DFT results

Compound	Space group	Case	Theory	Remark	Formation energy [eV]
ordered Si₀.₅Ge₀.₂₅Sn₀.₂₅	No. 115	neutral antisite Si on the Sn sublattice (SiSn), 32-atom supercell, referenced to the pure elements	PET-MAD-S 1.6 (machine-learned potential)	-	-0.31
Hf2ZrTiO8	Pm	neutral O vacancy (next to 1 Hf, 3 O and 2 Ti), 24-atom cell, from the pure elements	DFT-PBEsol	-	4.99
indium sulfide (InS)	No. 160	neutral In vacancy defect (VIn) (site 2 of 2), S-rich environment, 28 atoms per supercell	PET-OMat-S+D3(BJ) (machine-learned potential)	-	1.19
ordered Mg₀.₇₅Zn₀.₂₅O	No. 12	neutral Mg vacancy defect (VMg) (site 1 of 2), 32-atom supercell, referenced to the pure elements	PET-OMat-S+D3(BJ) (machine-learned potential)	-	7.84
Ga₃P₂As	No. 115	neutral antisite P on the As sublattice (PAs), 24-atom supercell, referenced to the pure elements	DFT-r2SCAN	doubtful: it includes the strain energy of another functional's geometry	-0.16
Mg3Zn2O5	C2/m	neutral Zn vacancy, 30-atom cell, from the pure elements	DFT-r2SCAN	doubtful: it includes the strain energy of another functional's geometry	5.31
TaTi2SnSe8	P2/m	neutral Se vacancy (site 3 of 4), 24-atom cell, from the pure elements	DFT-r2SCAN	doubtful: it includes the strain energy of another functional's geometry	2.68
ordered PtS₀.₅Se₁.₅	No. 164	neutral Se vacancy defect (VSe) (site 2 of 3), 36-atom supercell, referenced to the pure elements	SevenNet-l3i5 (machine-learned potential)	doubtful: it includes the strain energy of another functional's geometry	0.83
intermetallic NiCuAl	No. 156	neutral antisite Cu on the Ni sublattice (CuNi), 27-atom supercell, referenced to the pure elements	RPBE	doubtful: it includes the strain energy of another functional's geometry	0.37
ordered W₀.₂₅Mo₀.₇₅Te₂	No. 25	neutral Te vacancy defect (VTe) (site 2 of 4), 24-atom supercell, referenced to the pure elements	rev-vdW-DF2	-	2.88
LaY	R3m	neutral La vacancy (site 2 of 3), 24-atom cell, Y-rich	DFT-r2SCAN	-	2.05
indium gallium aluminum arsenide (InGaAlAs₃)	No. 156	neutral As vacancy defect (VAs) (next to 3 Al and 1 In), 24-atom supercell, referenced to the pure elements	RPBE+D3	doubtful: it includes the strain energy of another functional's geometry	3.14
Pb3GeSi3C5	P3m1	neutral Si vacancy (site 3 of 3), 36-atom cell, from the pure elements	DFT-r2SCAN	doubtful: it includes the strain energy of another functional's geometry	1.09
hafnium titanium iridium silicide (Hf₂Ti₅IrSi₈)	No. 6	neutral Ti vacancy defect (VTi) (site 3 of 5), 32-atom supercell, referenced to the pure elements	PET-MAD-S 1.6 (machine-learned potential)	-	2.98
NaCrSe2	R-3m	neutral Cr vacancy, 28-atom cell, from the pure elements	DFT-PBEsol	-	2.67
A15 Zr₃Au	-	neutral Zr vacancy defect (VZr), Zr-rich environment, 32 atoms per supercell	DFT-PBE	-	2.23
tantalum niobium nitride (TaNb₂N₃)	No. 38	neutral Ta vacancy defect (VTa), 30-atom supercell, referenced to the pure elements	DFT-PBE	doubtful: it includes the strain energy of another functional's geometry	3.06
ordered Ta₀.₂₅Nb₀.₇₅Se₂	No. 10	neutral Se vacancy defect (VSe) (site 4 of 4), 24-atom supercell, referenced to the pure elements	DFT-PBEsol	-	3.06
calcium platinum oxide (Ca₂Pt₃O₈)	No. 166	neutral Cu interstitial defect (Cuᵢ), 26-atom supercell, referenced to the pure elements	DFT-PBE	-	2.04
ordered Cd₀.₈Hg₀.₂S	No. 8	neutral S vacancy defect (VS) (site 2 of 5), 30-atom supercell, referenced to the pure elements	DFT-PBE	-	1.18
Sr2HfSnO6	I4/m	neutral O vacancy (6-fold site), 30-atom cell, from the pure elements	DFT-PBEsol	-	5.18
niobium vanadium oxide (NbV₃O₈)	No. 65	neutral O vacancy defect (Va_O) (site 2 of 3), 24-atom supercell, referenced to the pure elements	DFT-r2SCAN	doubtful	4.35
Ga₅AlN₃P₃	No. 156	neutral antisite Ga on the Al sublattice (GaAl), 48-atom supercell, referenced to the pure elements	r²SCAN+D3(BJ)	doubtful: it includes the strain energy of another functional's geometry	1.58
Si₇CGe₆	No. 160	neutral Si vacancy defect (VSi) (site 3 of 7), 42-atom supercell, referenced to the pure elements	WC	doubtful: it includes the strain energy of another functional's geometry	0.61